Compound & Space group & Method & Remark & Result \\
\hline
Ag6 S2 Se1 & No. 12 & DFT (r2SCAN) & elastically unstable & elastic constant (C44) 6.6 GPa; elastic constant (C55) 12.5 GPa; elastic constant (C66) 0.1 GPa; elastic constant (C15) 9.4 GPa; elastic constant (C25) 8.2 GPa; elastic constant (C35) 13.6 GPa \\
Bi1 Mn2 O6 Sr1 & No. 8 & r2SCAN+U & - & elastic constant (C44) 95.7 GPa; elastic constant (C55) 84.9 GPa; elastic constant (C66) 89.3 GPa; elastic constant (C15) -18.1 GPa; elastic constant (C25) -5.6 GPa; elastic constant (C35) -10.6 GPa \\
La2 Nb3 Si4 & No. 14 & DFT (r2SCAN) & - & elastic constant (C11) 217 GPa; elastic constant (C12) 75.8 GPa; elastic constant (C13) 66.1 GPa; elastic constant (C22) 218 GPa; elastic constant (C23) 73.4 GPa; elastic constant (C33) 252 GPa \\
F5 Li1 Sn1 & No. 15 & DFT (r2SCAN) & - & elastic constant (C44) 8.4 GPa; elastic constant (C55) 30.4 GPa; elastic constant (C66) 7.5 GPa; elastic constant (C15) 0.2 GPa; elastic constant (C25) 4.9 GPa; elastic constant (C35) -26.4 GPa \\
ZnVO3 & Cmcm & r2SCAN+U & - & elastic constant (C44) 18.5 GPa; elastic constant (C55) 11.7 GPa; elastic constant (C66) 17.4 GPa \\
Ga1 K1 Na2 O3 & No. 62 & DFT (r2SCAN) & - & elastic constant (C44) 36.6 GPa; elastic constant (C55) 39.3 GPa; elastic constant (C66) 41.8 GPa \\
weberite (Na2MgAlF7) & - & DFT (r2SCAN) & - & elastic constant (C11) 135 GPa; elastic constant (C12) 47.1 GPa; elastic constant (C13) 31.2 GPa; elastic constant (C22) 135 GPa; elastic constant (C23) 47.8 GPa; elastic constant (C33) 123 GPa \\
MnRh3As4 & Pm & DFT (r2SCAN) & - & elastic constant (C44) 59.5 GPa; elastic constant (C55) 80.1 GPa; elastic constant (C66) 76.6 GPa; elastic constant (C15) 7.7 GPa; elastic constant (C25) 10.1 GPa; elastic constant (C35) 4.7 GPa \\
Co1 Ga1 La2 & No. 11 & DFT (r2SCAN) & - & elastic constant (C44) 14.0 GPa; elastic constant (C55) 18.8 GPa; elastic constant (C66) 3.9 GPa; elastic constant (C15) 11.2 GPa; elastic constant (C25) 1.7 GPa; elastic constant (C35) -2.0 GPa \\
Sc4CoRu2In & R-3m & DFT (r2SCAN) & - & elastic constant (C11) 172 GPa; elastic constant (C12) 91.5 GPa; elastic constant (C13) 82.2 GPa; elastic constant (C33) 182 GPa; elastic constant (C44) 43.3 GPa; elastic constant (C14) -8.4 GPa \\
BaIn & Cmcm & DFT (r2SCAN) & - & elastic constant (C44) 18.7 GPa; elastic constant (C55) 22.4 GPa; elastic constant (C66) 11.5 GPa \\
ferroelectric orthorhombic HfO2 & - & DFT (r2SCAN) & - & elastic constant (C11) 389 GPa; elastic constant (C12) 148 GPa; elastic constant (C13) 112 GPa; elastic constant (C22) 418 GPa; elastic constant (C23) 133 GPa; elastic constant (C33) 411 GPa \\
Sr3NiScO6 & C2/c & r2SCAN+U & - & elastic constant (C44) 53.7 GPa; elastic constant (C55) 94.5 GPa; elastic constant (C66) 52.9 GPa; elastic constant (C15) 29.7 GPa; elastic constant (C25) -14.9 GPa; elastic constant (C35) 4.9 GPa \\
Cr1 La1 O6 Ru1 & No. 2 & r2SCAN+U & - & elastic constant (C44) 53.7 GPa; elastic constant (C55) 51.7 GPa; elastic constant (C66) 63.8 GPa; elastic constant (C14) 0.4 GPa; elastic constant (C15) -25.6 GPa; elastic constant (C16) -6.0 GPa \\
Ir9 La2 Y1 & No. 166 & DFT (r2SCAN) & - & elastic constant (C11) 307 GPa; elastic constant (C12) 177 GPa; elastic constant (C13) 130 GPa; elastic constant (C33) 355 GPa; elastic constant (C44) 43.1 GPa; elastic constant (C14) 29.1 GPa \\
C1 Se1 Ta2 Te1 & No. 156 & r2SCAN+rVV10 & - & elastic constant (C11) 246 GPa; elastic constant (C12) 47.9 GPa; elastic constant (C13) 18.3 GPa; elastic constant (C33) 73.1 GPa; elastic constant (C44) 23.0 GPa; elastic constant (C14) 0.6 GPa \\
Ir1 Rh5 & No. 65 & DFT (r2SCAN) & - & elastic constant (C44) 208 GPa; elastic constant (C55) 209 GPa; elastic constant (C66) 209 GPa \\
Ca5 Sb2 Te2 & No. 64 & r2SCAN+rVV10 & - & elastic constant (C11) 93.9 GPa; elastic constant (C12) 22.2 GPa; elastic constant (C13) 23.2 GPa; elastic constant (C22) 74.0 GPa; elastic constant (C23) 16.0 GPa; elastic constant (C33) 69.9 GPa \\
Au1 Ga2 Pt1 & No. 12 & DFT (r2SCAN) & - & elastic constant (C44) 41.4 GPa; elastic constant (C55) 42.6 GPa; elastic constant (C66) 4.8 GPa; elastic constant (C15) -3.7 GPa; elastic constant (C25) 3.8 GPa; elastic constant (C35) 0.2 GPa \\
Au2 Si1 Y1 & No. 62 & DFT (r2SCAN) & - & elastic constant (C11) 172 GPa; elastic constant (C12) 98.6 GPa; elastic constant (C13) 88.3 GPa; elastic constant (C22) 190 GPa; elastic constant (C23) 79.5 GPa; elastic constant (C33) 197 GPa \\
Sr2CaIn2Sb4 & C2/m & r2SCAN+rVV10 & - & elastic constant (C44) 12.7 GPa; elastic constant (C55) 17.0 GPa; elastic constant (C66) 19.2 GPa; elastic constant (C15) -2.4 GPa; elastic constant (C25) -1.6 GPa; elastic constant (C35) 1.1 GPa \\
C1 Ni2 Ru1 Sc1 & No. 123 & DFT (r2SCAN) & - & elastic constant (C11) 312 GPa; elastic constant (C12) 172 GPa; elastic constant (C13) 131 GPa; elastic constant (C33) 470 GPa; elastic constant (C44) 73.8 GPa; elastic constant (C66) 40.2 GPa \\
SrAgP2O7 & P21/c & DFT (r2SCAN) & - & elastic constant (C44) 21.1 GPa; elastic constant (C55) 41.1 GPa; elastic constant (C66) 32.3 GPa; elastic constant (C15) -8.0 GPa; elastic constant (C25) -9.8 GPa; elastic constant (C35) -9.2 GPa \\
B1 Ba2 Br1 O3 & No. 164 & DFT (r2SCAN) & - & elastic constant (C11) 103 GPa; elastic constant (C12) 46.2 GPa; elastic constant (C13) 24.3 GPa; elastic constant (C33) 60.4 GPa; elastic constant (C44) 15.0 GPa; elastic constant (C14) 1.0 GPa \\